DFT results

r2SCAN+rVV10 run on Ba2InGa2As4 [#12] finished: mean Bader basin volume (Ba) = 28.2 Å³, mean Bader basin volume (In) = 20.6 Å³, mean Bader basin volume (Ga) = 16.4 Å³, mean Bader basin volume (As) = 31.6 Å³
r2SCAN run on CaCuSn2 [#63] finished: mean Bader basin volume (Ca) = 15.6 Å³, mean Bader basin volume (Cu) = 18.6 Å³, mean Bader basin volume (Sn) = 30.9 Å³
r2SCAN+rVV10 run on Rb2Cu2PuSe4 [C2/m] finished: mean Bader basin volume (Rb) = 27.3 Å³, mean Bader basin volume (Cu) = 14.3 Å³, mean Bader basin volume (Pu) = 19.8 Å³, mean Bader basin volume (Se) = 32.3 Å³
r2SCAN+rVV10 run on K2CeI6 [#148] finished: mean Bader basin volume (K) = 24.4 Å³, mean Bader basin volume (Ce) = 20.2 Å³, mean Bader basin volume (I) = 53.9 Å³